amorphous InGaZnO4, 14 O atoms (those within 4 Å of the defect) at interstitial H (charge -1; as H on metal; nearest metals Zn at 1.6 Å, Zn at 1.7 Å, In at 3.2 Å, In at 3.2 Å and Ga at 3.3 Å); r²SCAN (remark: not checked against measurements; a learned potential made the glass; usually not the lowest form at this charge; without the cell's charged background, about 0.2 eV higher per unit of positive charge); average initial-state O 1s core-level binding energy shift relative to the same atoms in the defect-free structure: -0.01 eV
bcc Mo, $\mathrm{Mn_{Mo}}$ center; RPBE (remark: a doubtful electronic state; the same calculation in PBEsol missed its lab check); triply degenerate eigenvalue of the elastic dipole tensor (> 0 for dilatation of the crystal): -3.9 eV
bare Ru(0001), reaction [C5H7O2]* + Ru(cymene)(chd) → [C5H7O2]Ru(cymene)* + chd (Ru(cymene)(chd) = (1,3-cyclohexadiene)(p-cymene)ruthenium) at a full inhibitor layer of acetylacetone (enol) (bound by Hacac → C5H7O2* + ½ H2; 2.5 per nm²), less one molecule per cell,, 1.57 nm² cell; rev-vdW-DF2//r2SCAN+rVV10 (remark: not checked against measurements; from a constrained structure, not a true saddle; the true top may be higher); ΔE‡ relative to the separated reactants: 0.55 eV; transition-state energy relative to the adsorbed state: 1.42 eV
Mn solute at the Cu Σ5(310)[001] STGB (fcc), substitutional at Cu site, 4.95 solute atoms/nm²; r2SCAN + Landauer transport (remark: this method missed its lab check on pure metals' clean boundaries; the functionals differ widely on the added resistance; what a magnetic solute adds depends strongly on the functional; may not be converged); increase in resistance-area product over the clean boundary: 0.047 fΩ m²; areal resistance: 0.200 fΩ m²; average reflection probability R: 18.6 %; Landauer G/A: 0.9319 ×10¹⁵ S/m²
α-quartz SiO2 (P3221), Al on Si's site next to N on O's site, charge +1, spin 1/2, about C1 symmetry, nucleus: Al with 3 O at 1.66 to 1.95 Å and 1 N at 1.92 Å, part of the defect, 1.92 Å from the atom with the most spin; HSE; ²⁷Al nuclear quadrupole coupling constant (NQCC): -18.0 MHz; electric field gradient asymmetry parameter: 0.59; Voronoi spin population of the atom: -0.001 electrons; site-projected net spin of s character (PAW sphere): -0.003 electrons; l = 1 component of the spin population in the atom's PAW sphere: -0.003 electrons; d-orbital spin population in the atom's PAW sphere: 0.001 electrons
decomposition CH$_2$NH$_2$* → CH$_2$NH* + H* over Al-terminated γ-TiAl(110); optB88-vdW//rev-vdW-DF2 (remark: not checked against measurements); ΔE$_{rxn}$ (species adsorbed separately): -0.36 eV
amorphous In-Ga-Zn oxide (In:Ga:Zn = 4:2:3), O atom (bonded to 2 In and 1 Zn; 2.98 Å from the defect) at an O vacancy holding one H (charge +1; as H on metal; the missing O was bonded to 3 In; nearest metals In at 2.1 Å, In at 2.2 Å, In at 2.4 Å, In at 3.1 Å and In at 3.2 Å); r²SCAN (remark: such values missed their lab check; a learned potential made the glass); ¹⁷O C_Q: 5.41 MHz; quadrupolar asymmetry parameter η$_Q$: 0.48
amorphous HfO$_2$ with 6.7×10¹⁴ OH/cm², H2O adsorbed on a full inhibitor layer of (diethylamino)trimethylsilane (bound by SiMe3(NEt2) + H* → SiC3H9* + C4H11N; 2.5 per nm²), lateral cell area: 1.19 nm²; optB88-vdW//r2SCAN+rVV10 (remark: r2SCAN+rVV10 missed its lab check on layers' densities and losses; one patch of a glass that a learned potential made); ΔE$_{ads}$ for the molecularly adsorbed state (negative = stable): -0.81 eV
β-Si$_3$N$_4$(0001) surface terminated with 6.0 NH$_2$ and 6.0 NH per nm², band of the skeletal bend at CH bonded to two C and Hf (mixed with the bend of CH bonded to two C and Hf; 2 modes per cell) at the reacting site after the step N-H* + Hf(MeCp)2Me(OMe) → N-Hf(MeCp)2(OMe)* + CH4, lateral cell size 1.5 nm²; rev-vdW-DF2 (remark: such values missed their lab check in r2SCAN+rVV10; the product may have lower forms); intensity-weighted average harmonic wavenumber: 842 cm^-1
[Cu(OH)3(H2O)]⁻ in aqueous solution, square planar, doublet; ωB97M-V/SMD//B3LYP-D4 with no outer waters; lowest Cu–hydroxide bond order (Wiberg): 0.27; max. WBI(Cu–OH): 0.30; Cu–OH2 Wiberg bond index: 0.12
W (Im$\bar{3}$m), F interstitial migration; RPBE + harmonic transition-state theory on rescaled r2SCAN geometries and vibrations (remark: not checked against measurements; most of the impurity would be trapped at vacancies, so a measured diffusivity would be lower); log₁₀[D(100 °C)/(m² s⁻¹)]: -11.2; log₁₀[D(400 °C)/(m² s⁻¹)]: -9.3; log₁₀[D(800 °C)/(m² s⁻¹)]: -8.5; activation energy for diffusion from the Arrhenius slope at 400 °C: 0.31 eV; base-10 logarithm of the Arrhenius prefactor for diffusion in m²/s at 400 °C: -7.0
Rh (Fm$\bar{3}$m), Cl at a vacancy trap site, equilibrated vacancies, P_HCl = P_H$_2$ = 1 bar, provided no compound phase forms; PBEsol on rescaled r2SCAN geometries (remark: not checked against measurements); base-10 logarithm of the solid solubility of chlorine at 100 °C in atoms per matrix atom: -54.6; base-10 logarithm of the solid solubility of chlorine at 400 °C in atoms per matrix atom: -31.7; base-10 logarithm of the solid solubility of chlorine at 800 °C in atoms per matrix atom: -21.0
ligand-exchange intermediate for HfI$_4$(g) + AlH(CH$_3$)$_2$(g) → HfHI$_3$(g) + Al(CH$_3$)$_2$I(g), singlet spin state, old bonds retained alongside the new; ωB97M-V//ωB97X-D3(BJ) (remark: not checked against measurements); ΔH(298 K) relative to separated reactants: -96.5 kJ/mol
gaseous Re(NH2), name: amidorhenium; binary-encounter-Bethe (BEB) theory on Hartree-Fock orbitals with an ωB97M-V threshold (remark: not checked against measurements; Hartree-Fock's electronic state may differ from DFT's); σ$_{max}$ (total electron-impact ionization): 8.32 Å²; electron impact energy at maximum σ$_{ion}$: 66 eV
slab model of the monoclinic Hf$_{0.5}$Zr$_{0.5}$O$_2$ ($\bar{1}$11) surface (P21/c, free-standing, 8 cation layers), Hf and Zr occupying alternate planes, relaxed in-plane cell vectors, as-cleaved areas used, adsorbate-free; r2SCAN+rVV10 (remark: this method missed its lab check); relative change in interlayer spacing from the bulk value for cation layers 1 and 2 (layer 1 at the face with the higher vacuum level): 0.7 %; relative change in interlayer spacing from the bulk value for cation layers 2 and 3 (layer 1 at the face with the higher vacuum level): 0.5 %; relative change in interlayer spacing from the bulk value for cation layers 3 and 4 (layer 1 at the face with the higher vacuum level): 0.4 %; relative change in interlayer spacing from the bulk value for cation layers 4 and 5 (layer 1 at the face with the higher vacuum level): 0.4 %; relative change in interlayer spacing from the bulk value for cation layers 5 and 6 (layer 1 at the face with the higher vacuum level): 0.5 %; relative change in interlayer spacing from the bulk value for cation layers 6 and 7 (layer 1 at the face with the higher vacuum level): 0.5 %
gaseous RuMeF2, name: difluoro(methyl)ruthenium; ωB97X-D3(BJ); interatomic distance d(Ru-C): 2.022 angstrom; distance between the central Ru atom and a coordinating F atom: 1.863 angstrom; smallest C–Ru–F bond angle: 95 °; largest C–Ru–F bond angle: 97 °; θ(F–Ru–F): 168 °